First-principles data

Compound & Space group & Functional & Mixing enthalpy with respect to Cm InGa₂Al₂As₅ and Cm InGa₂Al₂P₅ [meV/atom] & Directionally averaged hole effective mass (harmonic mean) [m₀] \\
\hline
Al₂AsGa₂InP₄ & Cm, monoclinic & DFT-PBE & 4.547 & 0.230 \\